When Ba₂PoO₄ (space group I4/mmm, No. 139) is calculated with r2SCAN shifted to the HSE06 gap, the refractive index at long wavelengths is 2.55, the electronic permittivity is 6.49, the refractive index at 589 nm is 2.29, the birefringence at long wavelengths is 0.426, the birefringence at 589 nm is 0.075 and the onset of direct absorption at 1 per μm is 0.93 eV.
We ran r2SCAN shifted to the HSE06 gap on Al₂O₃ (space group C2/m, No. 12) and found that its refractive index at long wavelengths is 1.60, its electronic permittivity is 2.57, its refractive index at 589 nm is 1.61, its birefringence at long wavelengths is 0.021, its birefringence at 589 nm is 0.022 and its Abbe number is 77. Experiment gives Al2O3 (phase not stated) a refractive index of 1.76 (at 760 nm) and an electronic permittivity of 3.13. Experiment gives Al2O3 (sapphire, R-3c) a size of the birefringence of 0.0081 (single crystal, at 600 nm).
We ran r2SCAN+rVV10 shifted to the HSE06 gap on NOF (space group P2₁2₁2₁, No. 19) and found that its refractive index at long wavelengths is 1.61, its electronic permittivity is 2.58, its refractive index at 589 nm is 1.64, its birefringence at long wavelengths is 0.267, its birefringence at 589 nm is 0.292 and its Abbe number is 28.
We ran r2SCAN shifted to the HSE06 gap on KAcTiO₄ (space group P4/nmm, No. 129) and found that its refractive index at long wavelengths is 1.99, its electronic permittivity is 3.95, its refractive index at 589 nm is 2.03, its birefringence at long wavelengths is 0.040, its birefringence at 589 nm is 0.037 and its Abbe number is 33.
When Cs₂CdI₂Cl₂ (space group I4/mmm, No. 139) is calculated with r2SCAN shifted to the HSE06 gap + SOC, the refractive index at long wavelengths is 1.84, the electronic permittivity is 3.40, the refractive index at 589 nm is 1.90, the birefringence at long wavelengths is 0.086, the birefringence at 589 nm is 0.112 and the Abbe number is 21.
When CaY₂SnO₆ (space group R3, No. 146) is calculated with r2SCAN shifted to the HSE06 gap, the refractive index at long wavelengths is 1.88, the electronic permittivity is 3.55, the refractive index at 589 nm is 1.91, the birefringence at long wavelengths is 0.041, the birefringence at 589 nm is 0.043 and the Abbe number is 43.
We ran r2SCAN shifted to the HSE06 gap on Hg₂CdF₆ (space group P4₂/mnm, No. 136) and found that its refractive index at long wavelengths is 1.65, its electronic permittivity is 2.72, its refractive index at 589 nm is 1.68, its birefringence at long wavelengths is 0.027, its birefringence at 589 nm is 0.026 and its Abbe number is 30.
We ran r2SCAN shifted to the HSE06 gap on InNbB₂O₆ (space group Pmn2₁, No. 31) and found that its refractive index at long wavelengths is 1.99, its electronic permittivity is 3.96, its refractive index at 589 nm is 2.07, its birefringence at long wavelengths is 0.087, its birefringence at 589 nm is 0.130 and its Abbe number is 16.
When Pb₅I₂F₈ (space group R3m, No. 160) is calculated with r2SCAN+rVV10 shifted to the HSE06 gap, the refractive index at long wavelengths is 2.12, the electronic permittivity is 4.51, the refractive index at 589 nm is 2.20, the birefringence at long wavelengths is 0.093, the birefringence at 589 nm is 0.107 and the Abbe number is 20.
We ran r2SCAN+rVV10 shifted to the HSE06 gap on BaP₂S₆ (space group C2/c, No. 15) and found that its refractive index at long wavelengths is 2.28, its electronic permittivity is 5.21, its refractive index at 589 nm is 2.40, its birefringence at long wavelengths is 0.027, its birefringence at 589 nm is 0.029 and its Abbe number is 14.
When TiVAt6 (space group P-31m) is calculated with r2SCAN+rVV10 shifted to the HSE06 gap, the refractive index at long wavelengths is 2.92, the electronic permittivity is 8.51, the refractive index at 589 nm is 2.61, the birefringence at long wavelengths is 0.650, the birefringence at 589 nm is 0.480 and the onset of direct absorption at 1 per μm is 1.32 eV.
We ran r2SCAN shifted to the HSE06 gap on CsGdP₄O₁₂ (space group P2₁/c, No. 14) and found that its refractive index at long wavelengths is 1.60, its electronic permittivity is 2.56, its refractive index at 589 nm is 1.61, its birefringence at long wavelengths is 0.007, its birefringence at 589 nm is 0.008 and its Abbe number is 92.
When C₁₄H₁₃Cl₂NO₂S (space group P1̄, No. 2) is calculated with r2SCAN+rVV10 shifted to the HSE06 gap, the refractive index at long wavelengths is 1.79, the electronic permittivity is 3.20, the refractive index at 589 nm is 1.83, the birefringence at long wavelengths is 0.317, the birefringence at 589 nm is 0.355 and the Abbe number is 23.
We ran r2SCAN shifted to the HSE06 gap on Ag3Mg2RuO6 (space group C2/m) and found that its refractive index at long wavelengths is 2.56, its electronic permittivity is 6.57, its refractive index at 589 nm is 3.13, its birefringence at long wavelengths is 0.207, its birefringence at 589 nm is 0.680 and its onset of direct absorption at 1 per μm is 2.12 eV.
When AuTaS3 (space group Pnma) is calculated with r2SCAN shifted to the HSE06 gap, the refractive index at long wavelengths is 3.20, the electronic permittivity is 10.3, the refractive index at 589 nm is 3.23, the birefringence at long wavelengths is 0.340, the birefringence at 589 nm is 0.663 and the onset of direct absorption at 1 per μm is 0.97 eV.
When C₃H₇NO₂S (space group P2₁/c, No. 14) is calculated with r2SCAN+rVV10 shifted to the HSE06 gap, the refractive index at long wavelengths is 1.64, the electronic permittivity is 2.70, the refractive index at 589 nm is 1.66, the birefringence at long wavelengths is 0.066, the birefringence at 589 nm is 0.070 and the Abbe number is 48.
We ran r2SCAN+rVV10 shifted to the HSE06 gap on cubic Rb₂TeI₆ and found that its refractive index at long wavelengths is 2.53, its electronic permittivity is 6.40, its refractive index at 589 nm is 3.63, its onset of direct absorption at 1 per μm is 2.10 eV, its theoretical onset above band gap is 0.39 eV and its onset of direct absorption at 10 per μm is 2.16 eV.
We ran r2SCAN shifted to the HSE06 gap on Cs₃Al₂H₉ (space group P6₃/mmc, No. 194) and found that its refractive index at long wavelengths is 1.72, its electronic permittivity is 2.97, its refractive index at 589 nm is 1.76, its birefringence at long wavelengths is 0.029, its birefringence at 589 nm is 0.032 and its Abbe number is 28.
We ran r2SCAN+rVV10 shifted to the HSE06 gap on RaLa₂ZnS₅ (space group I4/mcm, No. 140) and found that its refractive index at long wavelengths is 2.48, its electronic permittivity is 6.15, its refractive index at 589 nm is 2.62, its birefringence at long wavelengths is 0.031, its birefringence at 589 nm is 0.046 and its onset of direct absorption at 1 per μm is 3.19 eV.
We ran r2SCAN+U shifted to the HSE06 gap on Bi₂NiSnO₆ (space group P2₁/c, No. 14) and found that its refractive index at long wavelengths is 2.36, its electronic permittivity is 5.57, its refractive index at 589 nm is 2.45, its birefringence at long wavelengths is 0.038, its birefringence at 589 nm is 0.041 and its Abbe number is 20.
When CsCrP₂TeS₆ (space group C2, No. 5) is calculated with r2SCAN+rVV10 shifted to the HSE06 gap, the refractive index at long wavelengths is 2.31, the electronic permittivity is 5.35, the refractive index at 589 nm is 2.47, the birefringence at long wavelengths is 0.297, the birefringence at 589 nm is 0.411 and the onset of direct absorption at 1 per μm is 2.94 eV.
When MgCrO₄·5H₂O (space group P1̄, No. 2) is calculated with r2SCAN+rVV10 shifted to the HSE06 gap, the refractive index at long wavelengths is 1.71, the electronic permittivity is 2.92, the refractive index at 589 nm is 1.75, the birefringence at long wavelengths is 0.023, the birefringence at 589 nm is 0.025 and the Abbe number is 23.
We ran r2SCAN+rVV10 shifted to the HSE06 gap on Ta₃SeBr₇ (space group P3m1, No. 156) and found that its refractive index at long wavelengths is 2.59, its electronic permittivity is 6.73, its refractive index at 589 nm is 2.47, its birefringence at long wavelengths is 0.312, its birefringence at 589 nm is 0.434 and its onset of direct absorption at 1 per μm is 1.52 eV.
We ran r2SCAN shifted to the HSE06 gap on YMoN₃ (space group C2/c, No. 15) and found that its refractive index at long wavelengths is 2.68, its electronic permittivity is 7.18, its refractive index at 589 nm is 2.89, its birefringence at long wavelengths is 0.160, its birefringence at 589 nm is 0.182 and its Abbe number is 9.7.
We ran r2SCAN+rVV10 shifted to the HSE06 gap on K₂NaInAs₂ (space group Ibam, No. 72) and found that its refractive index at long wavelengths is 2.69, its electronic permittivity is 7.23, its refractive index at 589 nm is 3.20, its birefringence at long wavelengths is 0.155, its birefringence at 589 nm is 0.221 and its onset of direct absorption at 1 per μm is 1.55 eV.
We ran r2SCAN shifted to the HSE06 gap on RaLa₂FeS₅ (space group I4/mcm, No. 140) and found that its refractive index at long wavelengths is 3.02, its electronic permittivity is 9.15, its birefringence at long wavelengths is 1.372, its birefringence at 589 nm is 2.111, its onset of direct absorption at 1 per μm is 1.58 eV and its theoretical onset above band gap is 0.14 eV.
When NaCaBiCl₆ (space group P3̄1c, No. 163) is calculated with r2SCAN shifted to the HSE06 gap + SOC, the refractive index at long wavelengths is 1.88, the electronic permittivity is 3.54, the refractive index at 589 nm is 1.95, the birefringence at long wavelengths is 0.043, the birefringence at 589 nm is 0.048 and the Abbe number is 17.
We ran r2SCAN+rVV10 shifted to the HSE06 gap on C26H28CdN4O8 (space group P-1) and found that its refractive index at long wavelengths is 1.75, its electronic permittivity is 3.05, its refractive index at 589 nm is 1.79, its birefringence at long wavelengths is 0.285, its birefringence at 589 nm is 0.326 and its Abbe number is 22.
When NaScBr₃ (space group P1̄, No. 2) is calculated with r2SCAN+rVV10 shifted to the HSE06 gap, the refractive index at long wavelengths is 2.29, the electronic permittivity is 5.23, the refractive index at 589 nm is 2.27, the birefringence at long wavelengths is 0.706, the birefringence at 589 nm is 1.400 and the onset of direct absorption at 1 per μm is 1.18 eV.
When SrPuN2 (space group R-3m) is calculated with r2SCAN shifted to the HSE06 gap, the refractive index at long wavelengths is 3.04, the electronic permittivity is 9.22, the refractive index at 589 nm is 3.82, the birefringence at long wavelengths is 0.063, the birefringence at 589 nm is 1.800 and the onset of direct absorption at 1 per μm is 1.16 eV.
When KGd(SeO₄)₂ (space group P3̄m1, No. 164) is calculated with r2SCAN shifted to the HSE06 gap, the refractive index at long wavelengths is 1.63, the electronic permittivity is 2.65, the refractive index at 589 nm is 1.65, the birefringence at long wavelengths is 0.036, the birefringence at 589 nm is 0.037 and the Abbe number is 51.
When AgCuPO₄ (space group I4̄, No. 82) is calculated with r2SCAN shifted to the HSE06 gap, the refractive index at long wavelengths is 2.02, the electronic permittivity is 4.08, the refractive index at 589 nm is 2.27, the birefringence at long wavelengths is 0.168, the birefringence at 589 nm is 0.297 and the onset of direct absorption at 1 per μm is 2.72 eV.